* CHCCHCCHO adsorbed on Rh(100): rev-vdW-DF2 nearest-neighbour C_ads–Rh_surf distance 1.98 Å, nearest-neighbour O_ads–Rh_surf distance 2.16 Å, C–H bond distance in the adsorbate 1.10 Å, longest intra-adsorbate C-C bond length 1.47 Å, C–O bond distance in the adsorbate 1.35 Å
* Cl-covered GaN(0001), θ = 0.75 per top Ga atom, one impact of a neutral 35 eV Ar atom, 0° incidence, aimed 0.1 Å from the midpoint of the widest opening between the uppermost atoms, line of flight 0.89 Å from a Ga atom lying 0.1 Å beneath the top and 0.96 Å from a N atom lying 0.7 Å beneath the top, T_slab = 0 K, depths below the topmost host atom (negative above): r²SCAN molecular dynamics (remark: one trajectory, not a mean) projectile kinetic energy E_k at time 1 fs 35.03 eV, projectile kinetic energy E_k at time 6 fs 34.92 eV, projectile kinetic energy E_k at time 11 fs 34.19 eV, projectile kinetic energy E_k at time 16.1 fs 32.09 eV, projectile kinetic energy E_k at time 21.5 fs 29.09 eV, projectile kinetic energy E_k at time 27 fs 26.26 eV
* α-cristobalite SiO2(101) with 4.9 single silanols per nm², gain peak (mostly the antisymmetric C-H stretch of CH2 bonded to C and Zn) in the infrared difference spectrum (after less before, reacting groups only, field normal to the surface, 20 cm-1 line width) of the step Hf-O-H* + ZnEt2 → Hf-O-ZnEt* + C2H6 (earlier: HfCl4 binds at O-H and loses Cl as HCl, then H2O replaces the grafted group's Cl with OH, releasing HCl (three times)), 1.6 nm² cell: r²SCAN+rVV10 (remark: such values missed their lab check in r2SCAN+rVV10; the product may have lower forms) wave number (harmonic) 3055 cm^-1
* H abstraction from HCOOH* forming HCOO* and H* on Ru(0001) functionalized with 2.5 acac per nm², 1.59 nm² cell, acac: acetylacetonate: harmonic transition-state theory on r²SCAN+rVV10//rev-vdW-DF2 (remark: the same calculation in rev-vdW-DF2 missed its lab check on clean surfaces' barriers) log10 k_fwd (s⁻¹) at 200 °C 10.6, log10 k_fwd (s⁻¹) at 300 °C 11.2, log10 k_fwd (s⁻¹) at 400 °C 11.7, log10(k_rev/s⁻¹) at 300 °C, per site at unit coverages -2.1
* one Br atom on free-standing graphene with a single C vacancy whose 3 rim atoms are replaced by N: rev-vdW-DF2 on r²SCAN+rVV10 geometries (remark: barely checked against measurements) E(host) + E(free atom) − E(host + atom) at the lowest-energy site 1.16 eV, E_ads(½ Br₂) at the deepest site 0.08 eV, energy relative to an adatom on the pristine sheet, at its deepest site -0.30 eV
* H-terminated 4H-SiC(000-1) (one H per surface C atom), etch step (*Si)3CH + HCl(g) → (*Si)3CCl + H2(g) (HCl replacing H), periodic slab with a lateral area of 0.98 nm²: r²SCAN+rVV10 (remark: this method missed its lab check on barriers; on the hexagonally stacked one of this polytype's two terraces) ΔE‡ relative to the adsorbed reactants 3.48 eV, saddle-point energy relative to the separated-reactant asymptote 3.30 eV, reverse barrier height measured from the adsorbed product state 2.67 eV, overall energy barrier (largest increase from any state to a subsequent one, including desorption) 3.48 eV
* amorphous InGaZnO4 (cooled at 3 K/ps), O atom (bonded to 1 In, 1 Ga and 1 Zn; 2.12 Å from the defect) at an O vacancy (charge +2; the missing O was bonded to 1 Ga and 2 Zn; nearest metals Zn at 2.1 Å, Ga at 2.1 Å, Zn at 2.9 Å, In at 2.9 Å and Ga at 3.1 Å): r²SCAN (remark: not checked against measurements; a learned potential made the glass; includes a lasting rearrangement of the glass; without the cell's charged background, about 0.2 eV higher per unit of positive charge; with the core hole its sign may differ) ΔE_B(O 1s, initial state) with respect to the pristine-film O average 0.28 eV, initial-state ΔBE(O 1s) vs. the same atom without the defect 0.30 eV
* *CH₃F → *CH₃ + *F on the Si/Ti-terminated Ti₅Si₃(0001) facet: rev-vdW-DF2 (remark: the program warned about an electronic state) carbon-fluorine distance in the activated complex (bond being broken) 1.69 Å, ν‡ (magnitude of the imaginary frequency, fixed slab) 719 cm^-1, transition-state net Bader charge of the adsorbate -0.28 e, ZPVE correction to the forward barrier height -0.09 eV
* the gas-phase silylation MoOCl3 + Si2Cl6 → MoO(SiCl3)Cl2 + SiCl4: ωB97M-V//ωB97X-D3(BJ) (remark: not checked against measurements) ΔH‡ (298 K, doublet path, vs. separated reactants) 164.9 kJ mol⁻¹
* Mo(110) with 0.9 I per nm² on its terrace, etch step *MoI + *I → MoI2(g) (the Mo is an adatom, and takes I from the terrace), 1.12 nm² cell: r²SCAN+rVV10 atomic charge of the reacting Mo atom at the transition state from Bader analysis 0.10 e, atomic charge of the reacting I atom at the transition state from Bader analysis -0.48 e
* *CH₃CH₂CH₂CH₂ → *CH₃CH₂CH₂CH + *H on the Al/Ru-terminated RuAl(110) facet: r²SCAN+rVV10//rev-vdW-DF2 (remark: not checked against measurements; the slab's lower magnetic state isn't used) ΔE_rxn (species adsorbed separately) -0.38 eV
* ZnO, Re substituting for Zn, net magnetization 1 μB (q = +4), 2 μB (q = +3): HISS (remark: an unsure charge correction) configuration coordinate displacement ΔQ for the +4/+3 transition 3.11 amu^½ Å, maximum ionic displacement between the +4 and +3 charge states 0.22 Å